DFT results

When In3Bi3Se7S in R3m is calculated with DFT (LDA) (remark: doubtful: it includes the strain energy of another functional's geometry), the formation energy per atom is -0.4 eV/atom. When the point defect Br_S in a sheet of HfSTe (doped with 25% bromine) is calculated with WC (remark: doubtful), the work function Φ is 4.5 eV. We ran DFT-HSE06 on the point defect V_In^{×} in RuIn2BiO8 in Cmmm (24-atom cell, chemical potentials of the pure elements) (remark: doubtful: it includes the strain energy of another functional's geometry) and found that its E_f is 8.0 eV. When PrScPt2Ge2 in C2/m is calculated with DFT-PBEsol, the mean atomic volume is 19 Å^3/atom. When the (001) surface plane of Mg4Co in C2/c (11.7-Å-thick slab) is calculated with DFT-PBEsol, the net magnetic moment μ is 0.1 μ_B/atom. When the point defect Sb_Ta in TaSi4C5 in P3m1 (1 out of 4) is calculated with SCAN (remark: doubtful: it includes the strain energy of another functional's geometry), the energy of substitution is 3.3 eV. When the point defect Si_As in LaRhAsO in P4/nmm (1 out of 8) is calculated with DFT-PBEsol, the energy of substitution is -0.3 eV. We ran DFT-r2SCAN on the (100) surface of Ag2ClBr in Fmm2 (5.6 Å film) and found that its electron affinity χ is 3.9 eV. We ran DFT-HSE06 on the point defect As_Pt (site 2 of 2) in D022 VPt3 (1 out of 24) and found that its energy of substitution is -0.4 eV. We ran DFT-r2SCAN on the (11-20) surface plane of CdAlSbS in R3m (10.6-Å-thick slab) and found that its E_vac − E_VBM is 5.4 eV. We ran DFT-r2SCAN on the (100) surface plane of LaCoBC in P4/nmm (9.3-Å-thick slab) and found that its density of states within about 0.2 eV of the Fermi energy is 0.354 states/eV per atom, its spin polarization near the Fermi level is -47.88 % and its maximum local spin moment is 1.451 μ_B. We ran DFT-PBEsol on the point defect Y_La in La2FeSnO6 in R-3 (1 out of 6) (remark: not the ground state) and found that its energy of substitution is 0.1 eV. When the (100) surface plane of TaW4 in I4/m (17.8-Å-thick slab) is calculated with DFT-HSE06, the density of states within about 0.2 eV of the Fermi energy is 0.418 states/eV per atom. When a neutral Sn vacancy (site 1 of 3) in Rh6BSn4 in P63/mmc (44-atom cell, from the pure elements) is calculated with DFT-HSE06 (remark: doubtful: it includes the strain energy of another functional's geometry), the E_f is 4.1 eV. We ran DFT-r2SCAN on the (001) surface plane of ErTiSi in P4/nmm (7.5-Å-thick slab) (remark: doubtful: the cell isn't fully relaxed) and found that its density of states within about 0.2 eV of the Fermi energy is 2.011 states/eV per atom, its spin polarization near the Fermi level is -87.14 % and its maximum local spin moment is 2.611 μ_B. We ran DFT (LDA) on the (101) surface plane of Cs2IrCl4Br2 in I4/mmm (11.9-Å-thick slab) and found that its work function Φ is 5.8 eV.